DFT results

Task: estimate the PBEsol ΔSCF on r²SCAN+rVV10 geometries result for an O atom (in C6H15O3Si; bonded to C and Si, and to Hf of the surface; O-C 1.49 Å, O-Si 1.70 Å, O-surface Hf 2.26 Å) of reacted Si(OEt)4 (split into C6H15O3Si (on Hf and O) and C2H5O (on Hf)) on clean m-HfO2(001) (adsorbed at an areal density of 0.95/nm²) (remark: not checked against measurements; the surface is metastable, as it has a lower form; other products may be lower).
Answer: O 1s binding energy shift vs. O bound to C and Si in gaseous Si(OEt)4 1.77 eV

Q: What does HSE06 ΔSCF give for an O atom (bonded to 2 Si at 1.62 to 1.69 Å with an angle of 141°; 3.4 Å from the defect's centre; 1.0 Å into the amorphous SiO2 from the Si0.5Ge0.5/SiO2 interface at the channel's upper face) at a Si dangling bond (backed by two Si and one Ge) (charge -1; 0.2 Å into the Si0.5Ge0.5 from the Si0.5Ge0.5/SiO2 interface at the channel's upper face) in a stack of HfO2/SiO2 bilayer on (001)-oriented Si0.5Ge0.5 epitaxially strained to the Si lattice (remark: atoms' shifts narrowly missed their lab check; one small model of the interface; the alloy is an ordered stand-in)?
A: The O 1s chemical shift relative to the same atom in the absence of the defect is -0.52 eV.

Q: What does HSE06 ΔSCF on r²SCAN geometries give for an O atom (neighbours Zn at 1.88 Å (which has 3 O), Zn at 1.90 Å (4 O), Zn at 1.92 Å (4 O); 3.35 Å from the defect) at an O vacancy (charge 0; the missing O was bonded to 4 Zn; nearest metals Zn at 1.6 Å, Zn at 1.7 Å, Zn at 1.8 Å, Zn at 2.0 Å and Zn at 3.4 Å) in amorphous indium-zinc oxide (1:5 In:Zn) (remark: not checked against measurements; a learned potential made the glass)?
A: The XPS chemical shift ΔEb of the O 1s level relative to its mean in the defect-free film is -0.62 eV.

Q: What does LAK ΔSCF on r²SCAN geometries give for an O atom (neighbours Ga at 1.86 Å (which has 4 O), Ga at 1.91 Å (4 O), In at 2.10 Å (5 O); 1.48 Å from the defect) at an O vacancy (charge +2; the missing O was bonded to 1 In and 2 Ga; nearest metals Ga at 1.9 Å, In at 2.0 Å, Ga at 2.2 Å, In at 2.9 Å and Ga at 3.6 Å) in amorphous In-Ga-Zn-O (In:Ga:Zn = 2:3:1) (remark: not checked against measurements; a learned potential made the glass; includes a lasting rearrangement of the glass; without the cell's charged background, about 0.2 eV higher per unit of positive charge)?
A: The XPS chemical shift ΔEb of the O 1s level relative to its mean in the defect-free film is 0.82 eV.

Q: What does HSE06 ΔSCF give for an O atom (bonded to 1 Zn at 1.95 Å and 2 In at 2.05 to 2.19 Å; 2.8 Å from the defect's centre; 6.5 Å into the amorphous In3GaZn2O8 from the other interface) at Al on In's site with added H (charge +1; 6.9 Å into the amorphous In3GaZn2O8 from the interface) in a stack of amorphous Al2O3 on an amorphous In3GaZn2O8 substrate (remark: atoms' shifts narrowly missed their lab check; one small model of the interface)?
A: The O 1s chemical shift from the average binding energy in the bulk-like region of the amorphous In3GaZn2O8 in the absence of the defect is 0.18 eV.

Q: What does HSE06 ΔSCF on r²SCAN geometries give for an O atom (neighbours In at 2.11 Å (which has 6 O), In at 2.11 Å (5 O), In at 2.17 Å (6 O), In at 2.58 Å (4 O); 3.72 Å from the defect) at an O vacancy holding one H (charge -1; as H on metal; the missing O was bonded to 2 In and 2 Zn; nearest metals Zn at 1.9 Å, In at 2.2 Å, In at 2.3 Å, Zn at 2.3 Å and Zn at 3.0 Å) in amorphous In-Ga-Zn oxide (In:Ga:Zn = 3:1:1) (remark: not checked against measurements; a learned potential made the glass; it may ionize in a larger cell; metals trap two of the electrons, and in HSE06 such forms are almost never as stable as charge +1; without the cell's charged background, about 0.2 eV higher per unit of positive charge)?
A: The XPS chemical shift ΔEb of the O 1s level relative to its mean in the defect-free film is -0.25 eV.

Task: estimate the HSE06 ΔSCF on r²SCAN geometries result for an O atom (neighbours Ga at 1.88 Å (which has 5 O), Ga at 1.92 Å (3 O), In at 2.08 Å (5 O); 3.23 Å from the defect) at an O vacancy with one H 3.2 Å away (charge -1; as H on metal; the missing O was bonded to 1 In and 2 Ga; the metals nearest to the vacant site are In at 1.7 Å, Ga at 1.7 Å, Ga at 2.2 Å, Ga at 2.6 Å and Ga at 3.5 Å) in amorphous indium-gallium oxide (1:1 In:Ga) (remark: not checked against measurements; a learned potential made the glass; metals trap two of the electrons, and in HSE06 such forms are almost never as stable as charge +1; includes a lasting rearrangement of the glass; without the cell's charged background, about 0.2 eV higher per unit of positive charge).
Answer: XPS chemical shift ΔEb of the O 1s level relative to its mean in the defect-free film -0.51 eV

Q: What does HSE06 ΔSCF give for an O atom (bonded to 2 Si at 1.62 Å with an angle of 148°; 2.4 Å from the defect's centre; 5.5 Å into the amorphous SiO2 from the other interface) at an O vacancy (charge 0; 4.5 Å into the amorphous SiO2 from the interface) in a stack of Si0.75Ge0.25(001)/SiO2 heterostructure with the Si0.75Ge0.25 epitaxially strained to Si (remark: atoms' shifts narrowly missed their lab check; one small model of the interface; the alloy is an ordered stand-in)?
A: The O 1s chemical shift relative to the same atom in the absence of the defect is -0.11 eV.

Task: estimate the HSE06 ΔSCF on r²SCAN geometries result for an O atom (neighbours Ga at 1.95 Å (which has 5 O), Ga at 2.01 Å (6 O), In at 2.07 Å (5 O), Ga at 2.26 Å (4 O); 2.57 Å from the defect) at interstitial H (charge -1; as H on metal; nearest metals Ga at 1.6 Å, In at 2.1 Å, Ga at 3.0 Å, Ga at 3.0 Å and Ga at 3.3 Å) in amorphous indium-gallium oxide (1:5 In:Ga) (remark: not checked against measurements; a learned potential made the glass; usually not the lowest form at this charge; without the cell's charged background, about 0.2 eV higher per unit of positive charge).
Answer: XPS chemical shift ΔEb of the O 1s level relative to its mean in the defect-free film -0.90 eV

Task: estimate the r²SCAN ΔSCF result for an O atom (neighbours In at 2.06 Å (which has 4 O), In at 2.09 Å (5 O), In at 2.10 Å (6 O); 2.94 Å from the defect) at an O vacancy with one H 2.6 Å away (charge -1; as H on metal; the missing O was bonded to 4 In; the metals nearest to the vacant site are In at 1.8 Å, In at 2.1 Å, In at 2.3 Å, In at 3.0 Å and In at 3.9 Å) in In2O3 with an amorphous structure (remark: not checked against measurements; a learned potential made the glass; it may ionize in a larger cell; metals trap two of the electrons, and in HSE06 such forms are almost never as stable as charge +1; without the cell's charged background, about 0.2 eV higher per unit of positive charge).
Answer: XPS chemical shift ΔEb of the O 1s level relative to its mean in the defect-free film -0.13 eV

Q: What does PBEsol ΔSCF on r²SCAN+rVV10 geometries give for an O atom (in a molecule with no bond to the surface; bonded to C; one of 2 alike) of intact adsorbed CoCp(CO)2 on hydroxylated α-Al2O3(0001), with 15.3 bridging OH per nm² (coverage 0.73 per nm²) (remark: not checked against measurements)?
A: The core-level O 1s binding-energy shift (relative to O bonded to C in gaseous CoCp(CO)2) is -0.74 eV.

Q: What does r²SCAN ΔSCF on HSE06 geometries give for an O atom (bonded to 1 Hf at 2.06 Å and 2 In at 2.08 to 2.12 Å; 2.6 Å from the defect's centre; 0.5 Å into the amorphous HfO2 from the interface) at an O vacancy with added F (charge +1; 2.3 Å into the amorphous HfO2 from the interface) in a stack of amorphous HfO2 on an amorphous In2O3 substrate (remark: atoms' shifts narrowly missed their lab check; one small model of the interface)?
A: The O 1s chemical shift relative to the same atom in the absence of the defect is 0.56 eV.